DFT results

According to MACE-MPA-0+D3(BJ) (machine-learned potential), a Mg_{Sb} center (site 1 of 2) in Bi2Sb2STe5 [Cm, monoclinic] (1 out of 6) has a substitution energy E_sub of -1.1 eV.
At the DFT (LDA) level, an In_{Ge} center in Ge3Si3N8 [P-6, hexagonal] (1 out of 6) (remark: doubtful: it includes the strain energy of another functional's geometry) shows a substitution energy E_sub of 3.1 eV.
According to optB86b-vdW, a P_{Se} center in Sn2HfS5Se [P3m1, trigonal] (1 out of 4) (remark: doubtful: it includes the strain energy of another functional's geometry) has a substitution energy E_sub of 1.6 eV.
According to DFT (r2SCAN), a Br_{Se} center (next to 1 Cd and 3 Zn) in ZnCdSe2 [P63mc, hexagonal] (ε_biaxial = -1.5%, strain plane (0001) in the ordered-cell basis, doping level 1/16) (remark: doubtful: it includes the strain energy of another functional's geometry) has a substitution energy E_sub of 1.3 eV.
According to DFT-PBEsol, a C_{N} center in LiNaAsPN4 [I-4, tetragonal] (1 out of 16) has a substitution energy E_sub of 3.5 eV.
At the rVV10 level, a Hf_{Ti} center (site 2 of 2) in Ti3WC4 [R-3m, rhombohedral] (1 out of 12) (remark: doubtful: it includes the strain energy of another functional's geometry) shows a substitution energy E_sub of 0.2 eV.
According to DFT-PBE, a Si_{N} center (site 1 of 3) in Al2NP [P3m1, trigonal] (1 out of 9) (remark: doubtful: it includes the strain energy of another functional's geometry) has a substitution energy E_sub of 3.2 eV.
At the SevenNet-l3i5 (machine-learned potential) level, an O_{N} center (next to 3 La and 3 Y) in Y2LaN3 [P-3m1, trigonal] (1 out of 12) shows a substitution energy E_sub of -3.5 eV.
At the DFT-PBEsol level, an As_{Ge} center in GeSi7 [R3, rhombohedral] (1 out of 4) (remark: doubtful: it includes the strain energy of another functional's geometry) shows a substitution energy E_sub of 0.1 eV.
At the MACE-MPA-0 (machine-learned potential) level, a S_{P} center (site 1 of 2) in Al6P5N [P31m, trigonal] (1 out of 15) shows a substitution energy E_sub of -0.9 eV.
At the PBE+D3(BJ) level, a Sn_{Al} center in AlInO3 [R3c, rhombohedral] (1 out of 8) (remark: doubtful: it includes the strain energy of another functional's geometry) shows a substitution energy E_sub of 4.9 eV.
At the PBE+D3(BJ) level, Nb substituting for Sn (next to 6 Se) in Sn2SSe3 [P3m1] (1 in 8) shows a substitution energy E_sub of -0.7 eV.